La2AlSi in Pmc21
functional: LDA
remark: doubtful: it includes the strain energy of another functional's geometry
formation energy from the elements: -0.56 eV/atom

BaSrSnGeN4 in I-4
functional: MACE-MPA-0 (machine-learned potential)
formation energy from the elements: -0.42 eV/atom

BaMg2AgGa in I4mm
functional: r2SCAN
formation energy from the elements: -0.28 eV/atom

La$_{2}$PdO$_{2}$ in I4/mmm
functional: HSE06
remark: doubtful: it includes the strain energy of another functional's geometry
formation energy from the elements: -2.61 eV/atom

Mo$_{2}$GaB in P6$_{3}$/mmc
functional: PET-MAD-S 1.6 (machine-learned potential)
formation energy from the elements: -0.26 eV/atom

OsSi$_{2}$ in Cmce
functional: MACE-MPA-0 (machine-learned potential)
formation energy from the elements: -0.43 eV/atom
measured: formation enthalpy = -114.7 kJ/mol

Ba$_{2}$SrSnO in P4/mmm
functional: AM05
formation energy from the elements: -1.55 eV/atom

Ag$_{3}$In in P6$_{3}$/mmc
functional: PBEsol+D3(BJ)
remark: doubtful: it includes the strain energy of another functional's geometry
formation energy from the elements: -0.05 eV/atom